First-principles data

Task: estimate the r2SCAN meta-GGA result for Pd17Se15 (palladium selenide) [Pm-3m].
Answer: elastic tensor component C11 149 GPa, elastic tensor component C12 88.8 GPa and elastic tensor component C44 37.6 GPa